* monoclinic BiS2(10-1) covered by δ-Ni2Si(100): r2SCAN+rVV10 (remark: this method failed a lab check: work of separation) ideal work of separation 1.94 J/m2
* PtCoO2 on ZnO(000-1): r2SCAN with HSE06 band edges (remark: this method failed its lab check) electron injection barrier 1.80 eV, hole injection barrier 0.70 eV
* R-3m GeSb2Te4(0001) on F-43m AlSb(111)B: r2SCAN+rVV10 ideal work of separation 0.46 J/m2, shortest nearest-neighbor distance across the interface 2.68 Å, interface dipole (ID) -0.29 eV
* TiSe on AlN(0001): r2SCAN with HSE06 band edges (remark: this method failed its lab check) electron injection barrier 1.28 eV, hole injection barrier 4.32 eV